{"formula": "rock salt CsH", "sg": "#225", "xc": "DFT (PBEsol)", "harmonic average of the effective mass of holes over crystal directions [m0]": 0.615, "VRH shear modulus G [GPa]": 7.52, "Young's modulus (Voigt–Reuss–Hill average) [GPa]": 18.13, "elastic tensor component C11 [GPa]": 26.51, "elastic tensor component C12 [GPa]": 2.12, "elastic tensor component C44 [GPa]": 5.39}
{"formula": "rock salt BaTe", "case": "(110) in-plane biaxial strain of +1%", "xc": "PBE+D3(BJ)", "harmonic average of the effective mass of holes over crystal directions [m0]": 0.283, "E_strain [meV/atom]": 1.671, "average in-plane stress (tensile positive) [GPa]": 0.619}
{"formula": "Ca3NSb", "sg": "#221", "case": "uniaxially strained by +1.6% along [001]", "xc": "DFT-LDA", "remark": "doubtful: the gap is so narrow that the bands may be inverted", "harmonic average of the effective mass of holes over crystal directions [m0]": 0.140}
{"formula": "CdPbSe2", "sg": "P-4m2", "xc": "DFT (PBEsol)", "harmonic average of the effective mass of holes over crystal directions [m0]": 0.635}
{"formula": "YSc2GaN4", "sg": "#65", "xc": "DFT-LDA", "harmonic average of the effective mass of holes over crystal directions [m0]": 0.343}
{"formula": "ordered K2Te0.25Se0.75", "sg": "#221", "xc": "DFT (PBEsol)", "remark": "doubtful", "harmonic average of the effective mass of holes over crystal directions [m0]": 2.668}
{"formula": "zinc-blende AlAs", "sg": "F-43m", "case": "-2.4% biaxial strain in the (110) plane, other dimensions held", "xc": "WC", "harmonic average of the effective mass of holes over crystal directions [m0]": 0.248}
{"formula": "Al3P2As", "sg": "P3m1", "xc": "DFT-LDA", "harmonic average of the effective mass of holes over crystal directions [m0]": 0.304, "VRH shear modulus G [GPa]": 45.29, "Young's modulus (Voigt–Reuss–Hill average) [GPa]": 115.3, "elastic tensor component C11 [GPa]": 154.2, "elastic tensor component C12 [GPa]": 55.08}